{"compound": "GaN (gallium(III) nitride)", "system": "Li_Ga–Fe_Ga, charge -2, Cs symmetry, local vibrational mode: the 2nd highest of 9, mostly of atoms other than the defect's Li", "method": "DFT (r2SCAN)", "remark": "may lie within the host's longitudinal optical band", "share of the mode's kinetic energy (on an N 2.03 Å from the defect's Li)": 0.33, "share of the mode's kinetic energy (on an N 2.02 Å from the defect's Li, the higher in share of 2 such)": 0.12, "share of the mode's kinetic energy (on an N 2.05 Å from the defect's Li)": 0.11, "share of the mode's kinetic energy (on an N 2.02 Å from the defect's Li, the lower in share of 2 such)": 0.11}
{"compound": "elementary step COH* → OH* + C* on the Si-terminated HfSi(210) slab (lattice axes b < c < a)", "method": "optB88-vdW//rev-vdW-DF2", "remark": "not checked against measurements; the surface itself rearranges", "reaction energy (each species adsorbed separately) [eV]": -1.16}
{"compound": "product complex of the gas-phase ligand exchange PtH(MeCp)(CH3)2 + AlH3 → PtH2(MeCp)(CH3) + AlH2(CH3)", "system": "singlet spin state", "method": "r2SCAN-D4//ωB97X-D3(BJ)", "remark": "not checked against measurements", "enthalpy at 298 K relative to the separated reactants [kJ/mol]": -122.4}
{"compound": "diamond cubic Si", "space_group": "Fd-3m", "system": "Te on Si's site next to Te on Si's site, net spin 0 μB at charge +2 and 1 μB at charge +1", "method": "DD-r2SCAN", "remark": "it has rearranged away from the named sites; such barriers missed their lab check, and real ones can be far lower", "Marcus capture barrier (electron capture at charge +2) [eV]": 0.88}
{"compound": "fluorinated wurtzite ZnO(10-10), with 11.9 F per nm²", "system": "ligand transfer F* + AlF(CH3)2 → CH3* + AlF2(CH3), which hands CH3 to a top Zn atom (originally bonded to 4 F and 1 O), 1.34 nm² cell", "method": "rev-vdW-DF2//r2SCAN+rVV10", "remark": "r2SCAN+rVV10 missed its lab check on barriers; a higher saddle may lie on the way; the surface is metastable, as it has a lower form", "activation barrier (from the adsorbed state) [eV]": 0.57, "transition-state energy (relative to the separated reactants) [eV]": -0.87, "reverse barrier (from the adsorbed products) [eV]": 1.03}
{"compound": "GaAs (gallium(III) arsenide)", "system": "O_As–N_As, charge 0, spin 1/2, about Cs symmetry, nucleus: O with 3 Ga at 1.99 to 2.00 Å, part of the defect, 3.26 Å from the atom with the most spin", "method": "r2SCAN on HSE06 geometries", "remark": "this charge is never the stable one; in a test radical the isotropic part was over 25% off the all-electron value", "isotropic ¹⁷O hyperfine coupling a [MHz]": -55.4, "axial ¹⁷O hyperfine coupling b (A∥ = a + 2b) [MHz]": -4.81}
{"compound": "α-quartz silicon dioxide", "space_group": "No. 154", "system": "Cu_i–Mg_Si, charge +2, spin 3/2, about C1 symmetry, nucleus: Mg with 4 O at 1.91 to 1.95 Å, part of the defect, 1.95 Å from the atom with the most spin", "method": "hybrid DFT (HSE06)", "remark": "the isotropic part lacks core polarization", "principal ²⁵Mg hyperfine value (smallest in size) [MHz]": 2.63, "principal ²⁵Mg hyperfine value (middle in size) [MHz]": 2.73, "principal ²⁵Mg hyperfine value (largest in size) [MHz]": 2.87}
{"compound": "wet chemical oxidation of the Al-P bond in AlP (cluster model AlCl2(H2O)-PH2) by aqueous H2O2", "system": "stepwise oxidation mechanism, 3 additional explicit waters, etchant concentration 1 mol/L", "method": "r2SCAN-D4/SMD//B3LYP-D4", "remark": "this method missed its lab check; the change with temperature is unreliable; the metal has fewer neighbors than in many solids, so may react far more easily than its film; the metal may hold too few waters; ωB97M-V's barriers on metals are below measured ones", "log10 of the Eyring rate per bond in s⁻¹ (80 °C, 1 mol/L of etchant)": 7.5}
{"compound": "the gas-phase protolysis Pt(CH3O)(MeCp)(CH3)2 + CH3OH → Pt(CH3O)2(MeCp)(CH3) + CH4", "method": "transition-state theory with Eckart tunneling on r2SCAN-D4//ωB97X-D3(BJ)", "remark": "the same calculation in ωB97M-V missed its lab check on rates; part of the path wasn't followed, so the barrier may be higher", "log10 of the rate constant in cm³ molecule⁻¹ s⁻¹ (100 °C, high-pressure limit)": -32.6, "log10 of the rate constant in cm³ molecule⁻¹ s⁻¹ (200 °C, high-pressure limit)": -28.8, "log10 of the rate constant in cm³ molecule⁻¹ s⁻¹ (300 °C, high-pressure limit)": -26.3, "log10 of the rate constant in cm³ molecule⁻¹ s⁻¹ (400 °C, high-pressure limit)": -24.5}
{"compound": "HfN (hafnium mononitride)", "space_group": "No. 225", "system": "Ga_N", "method": "DFT (r2SCAN)", "Bader charge of Ga [e]": -1.80, "magnetic moment of Ga [μB]": 0, "relaxation volume [Å³]": 14.6, "shortest Ga-Hf distance [Å]": 2.41}
{"compound": "a shorted capacitor of polar (Pca21) Hf0.5Zr0.5O2 (001) between Ta-ended TaN(111) electrodes", "system": "8 cation planes thick, ordered alloy, rock-salt TaN strained to fit the film, abrupt single-domain model, polarization counted from cubic fluorite, with 1/2 O added and 1/2 H added for each outermost cation at its top interface, polarized away from the top interface", "method": "r2SCAN+rVV10", "remark": "not checked against measurements; an electrode reconstructed", "out-of-plane electric field in the film (negative if it opposes the polarization) [MV/cm]": 8.5}
{"compound": "reaction SiH2I2* → SiH2I* + I* on Si-terminated MnP-type RhSi(011) (axes b < a < c) precovered with 4.4 CH2CHCH2 per nm²", "system": "A = 1.58 nm²", "method": "harmonic transition-state theory on optB88-vdW//rev-vdW-DF2", "remark": "the same calculation in rev-vdW-DF2 missed its lab check on clean surfaces' barriers; the layer rearranges into a higher form than its reference, and a lower one may exist; a lower path may have been missed; the saddle is mainly another motion than the bond's breaking", "log10 of the forward rate constant in s⁻¹ (200 °C)": -11.3, "log10 of the forward rate constant in s⁻¹ (300 °C)": -7.2, "log10 of the forward rate constant in s⁻¹ (400 °C)": -4.3, "log10 of the backward rate constant in s⁻¹ (300 °C, per site at unit coverages)": -6.8, "log10 of the reaction probability per collision from the gas (300 °C, if the layer doesn't block it)": -18.9}
{"compound": "(110) surface of copper, initially bare, with 11.2 bromine atoms added per square nanometer", "system": "recoil ejection of Br from the surface, T = 0 K, cell area A = 0.72 nm², E_recoil = 4.446 eV, outward and ⊥ surface, outermost Br bound to 2 substrate Cu atoms, single trajectory", "method": "r2SCAN molecular dynamics", "force pulling the Br back (at 16.46 fs) [eV/Å]": 1.69, "force pulling the Br back (at 35.04 fs) [eV/Å]": 1.93, "force pulling the Br back (at 56.96 fs) [eV/Å]": 1.60, "force pulling the Br back (at 78.82 fs) [eV/Å]": 1.26, "force pulling the Br back (at 110.67 fs) [eV/Å]": 0.75, "force pulling the Br back (at 152.52 fs) [eV/Å]": 0.40}
{"compound": "arsenic vacancy (V_As) in the vicinity of the HfO2/GaAs(110) interface", "system": "7.1 Å into the GaAs from interface 1, the upper (110) face of GaAs against HfO2, site bonded to 4 Ga", "method": "hybrid DFT (HSE06)", "remark": "one site in one model", "net spin moment (charge state 0) [μB]": 1, "shortest distance across the vacancy, Ga-Ga (charge state 0) [Å]": 2.80, "largest Hirshfeld spin of one atom, on Ga (charge state 0) [μB]": 0.34}
{"compound": "F⁻-induced Si–Ge bond scission in the SiGe model cluster Si(OH)F2-GeH3 in water", "system": "extra explicit waters: 3, etchant: 1 M, mechanism: associative", "method": "DLPNO-CCSD(T)/CBS//B3LYP-D4 plus ωB97M-V/SMD solvation", "remark": "this method missed its lab check; the change with temperature is unreliable; ωB97M-V's barriers for Ge and SiGe are far above those from measured etch rates", "log10 of the Eyring rate per bond in s⁻¹ (80 °C, 1 mol/L of etchant)": 5.3}
{"compound": "TaN(001)/m-HfO2(001)/TaN(001) stack", "system": "O vacancy (2.0 Å into the monoclinic HfO2(001) from the electrode's outer plane; nearest its centre are N at 0.2 Å, Hf at 2.0 Å and Hf at 2.0 Å) in a stack", "method": "PBEsol on r2SCAN geometries", "remark": "atoms' shifts narrowly missed their lab check; one small model of the interface; the stack has a lower, rebuilt form; atoms move off their sites", "initial-state O 1s binding-energy shift caused by the defect (one atom 3.0 Å from the defect's centre) [eV]": -0.01, "initial-state N 1s binding-energy shift caused by the defect (one atom 3.0 Å from the defect's centre) [eV]": -0.08, "initial-state N 1s binding-energy shift caused by the defect (one atom 3.2 Å from the defect's centre) [eV]": -0.11, "initial-state O 1s binding-energy shift caused by the defect (one atom 3.2 Å from the defect's centre) [eV]": -0.15, "initial-state Hf 4f binding-energy shift caused by the defect (one atom 3.3 Å from the defect's centre) [eV]": -0.02, "initial-state O 1s binding-energy shift caused by the defect (one atom 3.3 Å from the defect's centre) [eV]": -0.09}
{"compound": "oxygen interstitial near the heterointerface of an amorphous Al2O3 film on amorphous SiO2", "system": "depth of 5.5 Å in amorphous SiO2 from interface 1, 2 Si neighbor(s) in charge state +1, 2 Si neighbor(s) in charge state -2", "method": "TASK", "remark": "one site in one model; one charge is only metastable; includes a wider rearrangement of the stack; the defect moves or rebonds away from this site; not converged with the cell's size; its depth differs with its charge; the same calculation in HSE06 missed its lab check", "transition level above valence band of amorphous Al2O3 (-1/-2) [eV]": -0.05}
{"compound": "amorphous CaMgSi2O6", "system": "one H2O molecule, at one cell's lowest site, centred 2.2 Å from the nearest atom of the undisturbed glass, closest contact H to O 1.43 Å", "method": "PBE0-D3(BJ) on r2SCAN+rVV10 geometries", "remark": "not checked against measurements; a learned potential made the glass; for the intact gas, which may also react with the glass", "solution energy (from the free gas, negative if bound) [eV]": -0.97}
{"compound": "amorphous In-Ga-Zn-O (In:Ga:Zn = 3:2:1)", "system": "O atom (bonded to 1 In and 2 Ga; 2.62 Å from the defect) at an O vacancy holding one H (charge +1; as H on metal; the missing O was bonded to 3 In and 1 Ga; nearest metals In at 2.1 Å, In at 2.3 Å, In at 2.3 Å, Ga at 2.4 Å and Ga at 3.7 Å)", "method": "DFT (r2SCAN)", "remark": "not checked against measurements; a learned potential made the glass; without the cell's charged background, about 0.2 eV higher per unit of positive charge; with the core hole its sign may differ", "initial-state O 1s binding-energy shift (relative to its element's mean in the defect-free film) [eV]": -0.37, "initial-state O 1s binding-energy shift (relative to the same atom without the defect) [eV]": -0.32}
{"compound": "reconstructed OH-terminated amorphous Al2O3 surface with 5.4 HCl/nm² added", "system": "recoil ejection of AlCl3 from the surface, center-of-mass impulse on AlCl3 along the outward normal, with its Al atom 1.57 Å below the highest atom and 1 Al-O bond to the substrate, cell area 1.11 nm², T = 0 K", "method": "HSE06 on r2SCAN geometries", "remark": "not checked against measurements; a learned potential made the glass", "frozen-atom removal energy (to take neutral AlCl3 far away with every atom frozen) [eV]": 4.08}
{"compound": "4H-SiC (P63mc) with Pb on 2.78% of the C sites (1.3×10²¹ cm⁻³)", "system": "periodic array of neutral dopants, site beside 4 Si (hexagonal), at the undoped r2SCAN lattice, site symmetry 3m, no spin-orbit coupling", "method": "LAK on r2SCAN geometries", "remark": "not checked against measurements; another form is close in energy, and other methods may prefer it", "calculated mean energy of the Pb p level in the gap (above the valence band edge) [eV]": 1.17, "calculated bottom of the Pb p level in the gap (above the valence band edge) [eV]": 0.62, "calculated top of the Pb p level in the gap (above the valence band edge) [eV]": 1.85, "filling of the Pb p level in the gap [%]": 100, "share on Pb of the Pb p level in the gap [%]": 33}
{"compound": "gaseous SiF3(NH2)", "system": "name: aminotrifluorosilane", "method": "G0W0@ωB97X-D3(BJ)//ωB97X-D3(BJ)", "remark": "not checked against measurements", "binding energy of occupied level 9 (counted from the highest, with levels of like energy grouped) [eV]": 20.4, "binding energy of occupied level 10 (counted from the highest, with levels of like energy grouped) [eV]": 28.2, "binding energy of occupied level 11 (counted from the highest, with levels of like energy grouped) [eV]": 37.7, "binding energy of occupied level 12 (counted from the highest, with levels of like energy grouped) [eV]": 38.5}
{"compound": "GaSb (gallium antimonide)", "system": "Br_Sb", "method": "DD-RSH-CAM", "remark": "an unsure finite-size correction; not converged with the cell's size; spin-orbit coupling matters here, and is left out", "transition level above valence band (+1/0) [eV]": 0.80, "transition level below conduction band (+1/0) [eV]": 0.21}
{"compound": "hydroxylated HfO2 (monoclinic) (-111), 2.3 terminal + 2.3 bridging OH/nm^2", "system": "reaction O-H* + SiH2(NEt2)2 → O-SiH2(NEt2)* + HNEt2 (first ligand exchange), surface supercell of 1.31 nm²", "method": "r2SCAN+rVV10", "remark": "this method missed its lab check on barriers; a barrierless path may exist; a higher saddle may lie on the way; a lower path may exist; the reference surface relaxed to a lower form", "activation barrier (from the adsorbed state) [eV]": 0.40, "transition-state energy (relative to the separated reactants) [eV]": -0.91}
{"compound": "C (carbon)", "space_group": "No. 227", "system": "H_i–Mg_C, charge -1, Cs symmetry, atom: the defect's H, with 1 C and 1 Mg as neighbours", "method": "DFT (r2SCAN)", "remark": "may depend on the cell's size and k-points", "single-atom (Einstein) wavenumber (stiffest axis, with all other atoms held) [cm-1]": 3799, "single-atom (Einstein) wavenumber (middle axis, with all other atoms held) [cm-1]": 948, "single-atom (Einstein) wavenumber (softest axis, with all other atoms held) [cm-1]": 904}
{"compound": "amorphous In-Ga-Zn-O (In:Ga:Zn = 2:1:1)", "system": "O atom (bonded to 3 In and 1 Zn; to 3 In without the defect; 2.57 Å from the defect) at an O vacancy with one H 2.6 Å away (charge -1; as H on metal; the missing O was bonded to 1 In, 1 Ga and 2 Zn; the metals nearest to the vacant site are Ga at 1.6 Å, In at 1.7 Å, Zn at 2.2 Å, Zn at 2.3 Å and Zn at 3.6 Å)", "method": "LAK on r2SCAN geometries", "remark": "such values missed their lab check; a learned potential made the glass; metals trap two of the electrons, and in HSE06 such forms are almost never as stable as charge +1", "quadrupole coupling C_Q of ¹⁷O [MHz]": 3.80}
{"compound": "the reaction Ru(C6H6)(chd)* + O* → Ru(cyclo[CCHCHCHCHCH])(chd)* + OH* on Ru(0001) precovered with 7.5 O per nm²", "system": "1.59 nm² cell, chd: 1,3-cyclohexadiene", "method": "harmonic transition-state theory on r2SCAN+rVV10//rev-vdW-DF2", "remark": "the same calculation in rev-vdW-DF2 missed its lab check on clean surfaces' barriers; a lower path, on which other bonds change too, may exist; may be too fast, as any rise to the separated fragments isn't counted", "log10 of the forward rate constant in s⁻¹ (200 °C, per site at unit coverages)": -4.3, "log10 of the forward rate constant in s⁻¹ (300 °C, per site at unit coverages)": -1.3, "log10 of the forward rate constant in s⁻¹ (400 °C, per site at unit coverages)": 0.9}
{"compound": "vitreous La2O3", "system": "one He atom, guest in the most stable position of one cell, its centre 2.8 Å from the nearest atom of the empty glass, nearest guest–host pair He–La at 2.82 Å", "method": "r2SCAN+rVV10", "remark": "not checked against measurements; a learned potential made the glass", "solution energy (from the free gas, negative if bound) [eV]": 0.04, "zero-point correction to the solution energy [eV]": 0.03}
{"compound": "monoclinic zirconium dioxide", "system": "Ga_Zr–C_O, charge 0, spin 1/2, on the O site with 3 Zr at a mean 2.09 Å, about C1 symmetry, nucleus: Zr with 7 O at 2.05 to 2.30 Å and 1 C at 2.76 Å, 2.76 Å from the atom with the most spin", "method": "r2SCAN on HSE06 geometries", "remark": "this charge is never the stable one; the isotropic part is numerically unsure by about 3 MHz; the isotropic part lacks core polarization; in a test radical the isotropic part was over 25% off the all-electron value", "isotropic ⁹¹Zr hyperfine coupling a [MHz]": 12.7}
{"compound": "reaction CCHCHCHCHC* → 2 CHCHC* on Si/Ti-terminated C54-TiSi2(131) (axes a < b < c)", "method": "rev-vdW-DF2", "remark": "this method missed its lab check", "activation barrier from the adsorbed reactant [eV]": 1.14}
{"compound": "BN (boron nitride)", "space_group": "No. 194", "system": "layered hexagonal form, shear on (0001) in [2-1-10], remaining stress components zero", "method": "r2SCAN+rVV10", "distance between the B-N neighbours that the load stretches most (at 12.2% shear strain) [Å]": 1.443, "distance between the B-N neighbours that the load stretches most (at 14% shear strain) [Å]": 1.443}
{"compound": "bilayer of GaSe-type GaInS2 (S-Ga-In-S from the bottom) in AbbA CaaC stacking", "system": "atomic planes listed from the bottom, A/B/C for anions and a/b/c for cations", "method": "HSE06-D3(BJ) on r2SCAN+rVV10 geometries", "remark": "not checked against measurements; sensitive to the layer spacing, which this method didn't relax", "energy relative to AbbA BccB stacking [meV per unit cell]": 4.14}